Simulation summary

We ran RPBE on C diffusion along the coincidence interface of Mo(110) with N-terminated wurtzite AlN(000-1) (6:5 coincidence cell, rotation angle 19.5°, AlN strained by 1.4% and -0.6%) (remark: the same calculation in r2SCAN missed its lab check; an idealized interface; some host atoms leave their sites in the lowest form) and found that its energy of the C interstitial relative to the lowest-energy C configuration there is 0.04 eV.